First-principles data

Ag<sub>2</sub>CuAsSe<sub>4</sub> (space group I-4, #82)
functional: r²SCAN+D3(BJ)
average volume per atom: 23.9 Å³/atom